Calculated properties

Crystal; Space group; Case; Theory; Result
Cu3VSe2Te2; Cmm2; neutral vanadium-on-Te antisite defect, 32 atoms/cell; DFT (PBEsol); "net spin moment of the cell 5 μB; largest spin moment on one atom 2.875 μB"
La5Ag4Zn; P4/mmm; -; r2SCAN meta-GGA; "lattice constant a 3.809 Å; lattice constant c 18.95 Å; density 7.199 g/cm³; mean distance to the nearest neighbour 3.282 Å; mean distance from Zn to its 8 nearest neighbours 3.235 Å"